| formula | case | method | remark | O K-edge XANES onset shift (same atom, with defect minus without) [eV] | O K-edge absorption centroid shift relative to the same atom without the defect [eV] |
|---|---|---|---|---|---|
| a-InGaZnO4 (low density, 5.24 g/cc) | O atom (neighbours Ga at 1.92 Å (which has 4 O), Ga at 1.94 Å (4 O), Zn at 2.00 Å (3 O), Zn at 2.34 Å (4 O); 2.68 Å from the defect) at an O vacancy (charge 0; the missing O was bonded to 2 In and 2 Zn; nearest metals In at 1.7 Å, Zn at 1.9 Å, In at 2.1 Å, Zn at 2.1 Å and Ga at 3.4 Å) | r2SCAN with half a core hole | such values missed their lab check; a learned potential made the glass | -0.37 | -0.40 |